{"formula": "CoNi", "sg": "R-3m, #166", "case": "(10-11) surface, 8.5 Å film", "xc": "DFT-r2SCAN", "mean distance to the nearest neighbour [Å]": 2.404, "distance between the film's outermost nuclei [Å]": 7.775, "shortest distance between two atoms [Å]": 2.386}
{"formula": "MnCrF5", "sg": "C2/c", "xc": "DFT-HSE06", "computed widest gap near the Fermi level [eV]": 3.844, "computed gap between filled and empty levels [eV]": 3.844, "largest spin moment on one atom [μB]": 4.396}
{"formula": "CdInGaGeN4", "sg": "I-4", "xc": "vdW-DF2", "volume [Å³/atom]": 14.6}
{"formula": "BaAuGa2", "case": "thin film exposing the (001) face, about 14 Å thick (on the ordered crystal's own axes), with In for the outermost Ga", "xc": "DFT-HSE06", "computed band gap [eV]": 0.00}